Mg4YCu (Cmmm), lead substitutional on magnesium (PbMg) (site 2 of 6), on 1 of 32 sublattice sites / r2SCAN / N(E) within ~0.4 eV of EF: 0.488 states/eV per atom
Zr3In2Al (P4/mmm), zinc substitutional on aluminum (ZnAl), on 1 of 4 sublattice sites / HSE06 / N(E) within ~0.4 eV of EF: 0.511 states/eV per atom
Fe2W (P63/mmc) / PBEsol (remark: doubtful: the average over energy may be far from the value at the Fermi level itself, and can even change the other way) / N(E) within ~0.4 eV of EF: 1.181 states/eV per atom / spin polarization near the Fermi level: 6.88 %
YPd4Al3 (R-3m), gallium substitutional on aluminum (GaAl) (7-fold site), on 1 of 12 sublattice sites / N12 / N(E) within ~0.4 eV of EF: 0.447 states/eV per atom
TiPtSe3Te (P3m1), indium substitutional on platinum (InPt), on 1 of 4 sublattice sites / HSE06+D3(BJ) / N(E) within ~0.4 eV of EF: 0.284 states/eV per atom
Ge5Si2C (Cmm2), neutral germanium vacancy (VGe) (site 3 of 3), 32-atom host supercell / HSE03 / N(E) within ~0.4 eV of EF: 0.200 states/eV per atom
MgIrP (P21/c), iron substitutional on iridium (FeIr), on 1 of 8 sublattice sites / r2SCAN / N(E) within ~0.4 eV of EF: 0.278 states/eV per atom
Nb3Co8Al (P3m1) / PBEsol / N(E) within ~0.4 eV of EF: 1.315 states/eV per atom / spin polarization near the Fermi level: -6.84 % / maximum local spin moment: 0.491 Bohr magnetons
Au5Sn (R32), lead substitutional on gold (PbAu) (next to 9 Au and 3 Sn), on 1 of 20 sublattice sites / LDA (remark: doubtful) / N(E) within ~0.4 eV of EF: 0.293 states/eV per atom
Rh3Al (I4/mmm), lead substitutional on aluminum (PbAl), on 1 of 8 sublattice sites / PBEsol / N(E) within ~0.4 eV of EF: 0.899 states/eV per atom
MgTaRh2 (I4/mmm) / PBEsol / N(E) within ~0.4 eV of EF: 0.442 states/eV per atom
NaCl-type ScSe, lanthanum substitutional on scandium (LaSc), on 1 of 16 sublattice sites / r²SCAN+rVV10 / N(E) within ~0.4 eV of EF: 0.636 states/eV per atom
Sr3Mg2 (P4/mbm) / PBEsol / N(E) within ~0.4 eV of EF: 1.054 states/eV per atom
Ti2VGe2 (P4/mbm), neutral titanium on the germanium site (Ti_Ge), 30-atom host supercell / PBEsol / N(E) within ~0.4 eV of EF: 0.732 states/eV per atom
W5MoAl2 (P-4m2), neutral Al vacancy, 32-atom cell / r2SCAN / N(E) within ~0.4 eV of EF: 0.353 states/eV per atom
Nb2MoCrN4 (Pm), neutral nitrogen vacancy (VN) (next to 3 Cr and 3 Nb), 32-atom host supercell / PBEsol / N(E) within ~0.4 eV of EF: 0.423 states/eV per atom / spin polarization near the Fermi level: 4.21 % / total spin magnetic moment of the cell: 0.765 Bohr magnetons / maximum local spin moment: 1.720 Bohr magnetons
ZrV3Mo2N6 (P3m1) / PBEsol / N(E) within ~0.4 eV of EF: 0.498 states/eV per atom
ZrVN2 (P3m1), niobium substitutional on zirconium (Nb_Zr) (site 1 of 3), 16.7% Nb substitution / HSE06 / N(E) within ~0.4 eV of EF: 0.360 states/eV per atom
Hf4ZrC2N3 (I4mm) / r2SCAN / N(E) within ~0.4 eV of EF: 0.241 states/eV per atom
Hf2Fe3Sn (P63/mmc), neutral hafnium vacancy (VHf), 36-atom host supercell / r²SCAN+rVV10 / N(E) within ~0.4 eV of EF: 0.607 states/eV per atom / spin polarization near the Fermi level: -17.12 % / maximum local spin moment: 2.411 Bohr magnetons
ordered Hf0.2Zr0.6Ti0.2N (I4mm) / r²SCAN+D3(BJ) / N(E) within ~0.4 eV of EF: 0.354 states/eV per atom
BaNi4O8 (R-3m) / r²SCAN+rVV10 / N(E) within ~0.4 eV of EF: 0.382 states/eV per atom / spin polarization near the Fermi level: 12.69 % / maximum local spin moment: 1.630 Bohr magnetons
Ba2RuIrGa6 (Fm-3m), palladium substitutional on ruthenium (PdRu), on 1 of 4 sublattice sites / HISS / N(E) within ~0.4 eV of EF: 0.213 states/eV per atom
MnV2O4 (I41/amd), copper substitutional on manganese (Cu_Mn), on 1 of 4 sublattice sites / PBEsol (remark: not the ground state) / N(E) within ~0.4 eV of EF: 0.761 states/eV per atom / spin polarization near the Fermi level: 58.33 % / total spin magnetic moment of the cell: 27.57 Bohr magnetons / maximum local spin moment: 3.917 Bohr magnetons